According to PBEsol, CoPt2Cu (P4/mmm) has a net moment of 0.64 μB/atom. At the r2SCAN level, a neutral Sn vacancy in LiSnAs (R-3m) (24-atom cell) shows a mean outward shift of the defect site's first shell of neighbours of 0.042 Å and a largest shift of a host atom of 0.207 Å.